First-principles data

CuSr₂O₄ [I4/mmm, no. 139] was studied in TPSS, where its theoretical energy band gap equals 0.00 eV.